First-principles data

r2SCAN+rVV10 predicts that the (112) surface plane of LaSbS (space group I4/mmm, No. 139) has a workfunction of 3.40 eV.